{"formula": "orthorhombic Zr₆Ru₅Pd", "sg": "Immm", "case": "(001) facet, 13.8 Å film", "xc": "HISS", "DOS within ~0.2 eV of E_F [states/eV per atom]": 0.497}
{"formula": "cubic ZrIrPdAl", "sg": "F-43m", "xc": "r2SCAN+rVV10", "DOS within ~0.4 eV of E_F [states/eV per atom]": 0.543}
{"formula": "hexagonal RuCu", "sg": "P-6m2", "case": "(11-20) facet, 3.9 Å film", "xc": "r2SCAN meta-GGA", "surface formation energy [J/m2]": 2.32}
{"formula": "TiTa3Mo4", "sg": "P4/mmm", "case": "Hf substituting for Ta (site 2 of 3), 1 in 12", "xc": "BEEF-vdW", "substitution energy [eV]": 0.54}
{"formula": "rhombohedral Na₂BeGeCl₆", "sg": "R3", "xc": "r2SCAN meta-GGA", "bulk modulus B [GPa]": 17}
{"formula": "hexagonal EuHgPb", "sg": "P6₃mc", "case": "(10-10) facet, 8.6 Å film", "xc": "HSE06 hybrid DFT", "vacuum work function [eV]": 4.10}
{"formula": "bcc indium metal", "xc": "PBEsol+SOC", "DOS within ~0.4 eV of E_F [states/eV per atom]": 0.500}
{"formula": "tetragonal B₂AsP", "sg": "P-4m2", "xc": "GW (G₀W₀@HSE06)", "strong-absorption onset (α = 10 μm⁻¹) [eV]": 4.413, "power reflection coefficient at 589 nm [%]": 24.73, "real refractive index (589 nm)": 2.978, "Im(ñ) at 589 nm": 0.000, "real refractive index (193 nm)": 4.775, "Im(ñ) at 193 nm": 1.781}
{"formula": "monoclinic PbCdSn₂S₄", "sg": "C2/m", "xc": "GGA-PBEsol", "volume per atom [A^3/atom]": 23.4}
{"formula": "triclinic Zn₂Cd₃STe₄", "sg": "P1", "xc": "r2SCAN meta-GGA", "m_e* [m_0]": 0.11}
{"formula": "tetragonal Hf₂RhAu₃", "sg": "P4mm", "case": "(110) facet, 4.9 Å film", "xc": "r2SCAN meta-GGA", "vacuum work function [eV]": 4.42}
{"formula": "orthorhombic Mg₇CdGe₄O₁₆", "sg": "C222₁", "case": "middle pair", "xc": "PBE0+SOC", "remark": "doubtful: it includes the strain energy of another functional's geometry", "defect pairing energy (negative when pairing is favourable) [eV]": -0.176}
{"formula": "tetragonal Ba₂CuTeO₆", "sg": "I4/mmm", "xc": "GGA-PBEsol", "DOS within ~0.4 eV of E_F [states/eV per atom]": 0.247, "spin polarization near the Fermi level [%]": -32.39, "maximum local spin moment [Bohr magnetons]": 0.570}
{"formula": "magnesium aluminium oxide spinel", "sg": "Fd-3m", "xc": "SG4", "polycrystalline P-wave velocity [km/s]": 9.523, "aggregate shear-wave velocity V_S [km/s]": 5.246, "Debye temperature from elastic constants [K]": 822.7, "experiment": "longitudinal speed of sound = 9.794 km/s (spinel, single crystal, 298 K, natural spinel disordered by heat treatment, isotropic average from single-crystal elastic constants, resonant ultrasound), transverse speed of sound = 5470 m/s (spinel, average value), Debye temperature = 862 K (300 K, from elastic constants, derived from measured elastic moduli at T)"}
{"formula": "tetragonal MoPt₂Ag", "sg": "P4/mmm", "case": "(110) facet, 3.9 Å film", "xc": "r2SCAN meta-GGA", "remark": "doubtful", "DOS within ~0.2 eV of E_F [states/eV per atom]": 1.015}
{"formula": "2H-stannic sulfide", "case": "2D form, 3 layers", "xc": "HSE06@PBE", "computed minimum direct band gap [eV]": 2.610, "experiment": "bulk SnS2 (CdI2 type (C6), P-3m1): smallest direct gap = 2.88 eV (direct transition, optical absorption)"}
{"formula": "YScSe2", "sg": "R-3m", "case": "Te substituting for Se, 1 in 14", "xc": "r2SCAN meta-GGA", "unit cell dimension a [Å]": 3.993, "c lattice constant [Å]": 19.54, "average bond length at the dopant site (6 nearest neighbors) [Å]": 2.992, "per-atom volume change ΔV/V_0 [%]": 1.685}
{"formula": "SrPd2Al", "sg": "P63/mmc", "case": "(10-10) surface, 7.5 Å film", "xc": "GAM", "DOS within ~0.2 eV of E_F [states/eV per atom]": 0.451}
{"formula": "CdZn3S2Se2", "sg": "Pm", "case": "Mg substituting for Zn (site 2 of 3), 1 in 12", "xc": "HSE06 hybrid DFT", "computed widest DOS gap near the Fermi level E_F [eV]": 2.455, "computed E_LUMO − E_HOMO [eV]": 2.455}
{"formula": "monoclinic TiCo₂Se₃", "sg": "P2₁/m", "xc": "DFT-LDA", "magnetization M [μB per atom]": 0.58}
{"formula": "Ca₅ZnIn₄", "case": "slab cut parallel to the (110) plane, about 8 Å thick", "xc": "mBEEF", "vacuum work function [eV]": 3.53}
{"formula": "tetragonal NaCd₂InS₄", "sg": "I-42m", "case": "(100) facet, 9.0 Å film", "xc": "GGA-PBEsol", "surface formation energy [J/m2]": 0.57}
{"formula": "trigonal Pt₂Al₃", "sg": "P-3m1", "case": "aluminum-site vanadium (11-fold site), 1 in 27", "xc": "GGA-PBEsol", "DOS within ~0.4 eV of E_F [states/eV per atom]": 0.246, "spin polarization near the Fermi level [%]": 17.72, "total spin magnetic moment of the cell [Bohr magnetons]": 1.045, "maximum local spin moment [Bohr magnetons]": 1.016}
{"formula": "monoclinic HfTa₂SnSe₈", "sg": "P2/m", "xc": "r2SCAN+rVV10", "formation enthalpy [eV per atom]": -0.93}